At the r2SCAN+rVV10 level, SiMe3(NEt2) adsorbed on bare TiN(100) (not dissociated, surface concentration 0.86E14 cm-2) shows a net Bader charge on the adsorbate of -0.09 e and a work function change on adsorption of -0.53 eV.

According to HSE06-D3//r2SCAN+rVV10, bare m-ZrO2(-111) with adsorbed H2 (not dissociated, surface concentration 0.75E14 cm-2) has an adsorption energy (negative if bound) of -0.20 eV.

According to PBEsol (partly with r2SCAN force constants) + T-matrix and Boltzmann transport, rhenium on a lattice site (Re_Si) in elemental silicon-I (q = -1, n_def = 1 × 10²⁰ cm⁻³, no scattering by free carriers) (remark: the same calculation in r2SCAN missed its lab check on dopants that give free carriers; from a small supercell, whose images affect the defect strongly) has a mean phonon-defect scattering rate (1 THz) of 1.6 ns⁻¹, a mean phonon-defect scattering rate (1.5 THz) of 20 ns⁻¹, a mean phonon-defect scattering rate (2 THz) of 510 ns⁻¹, a mean phonon-defect scattering rate (3 THz) of 85 ns⁻¹, a mean phonon-defect scattering rate (4 THz) of 110 ns⁻¹ and a mean phonon-defect scattering rate (6 THz) of 89 ns⁻¹.

According to optB88-vdW//rev-vdW-DF2, the dissociation of adsorbed CHCC into adsorbed CH and C2 on the Si-terminated (112) surface of tetragonal MoSi2 (remark: the same calculation in rev-vdW-DF2 missed its lab check; the surface itself rearranges; a much lower path may exist) has an activation barrier from the adsorbed reactant of 2.14 eV.

At the ωB97X-D3(BJ) level, gaseous CrOCl⁺ (triplet, cation of: chlorooxochromium) (remark: a ground state's spin is unsure) shows a zero-point energy of 0.117 eV.

According to DD-PBE0 on r2SCAN+rVV10 geometries, Zr-substituted anatase TiO2 (1 Zr on Ti sites per 8 formula units) (coherently strained (001) film, biaxial ε_∥ = +2%, P2 symmetry) (remark: not checked against measurements) has a calculated band gap of 3.54 eV.

At the r2SCAN+rVV10//rev-vdW-DF2 level, Al(ads) on Al3Ti(110) with Al termination (cell cross-section 1.4 nm^2) (remark: not checked against measurements; lies above a mixture of thinner and denser layers in rev-vdW-DF2) shows a mean formation energy per adsorbate (8.6 per nm², against Al(s)) of 0.04 eV, a mean formation energy per adsorbate (10.7 per nm², against Al(s)) of 0.02 eV, a mean formation energy per adsorbate (12.9 per nm², against Al(s)) of 0.03 eV and a mean formation energy per adsorbate (15.0 per nm², against Al(s)) of 0.03 eV.

At the rev-vdW-DF2 level, CO2 adsorbed on IrAl(110) exposing both Al and Ir atoms (remark: this method missed its lab check) shows an adsorption energy (negative if bound) of -0.51 eV and a formation energy (against H2O(g), CH4(g) and H2(g)) of 1.48 eV.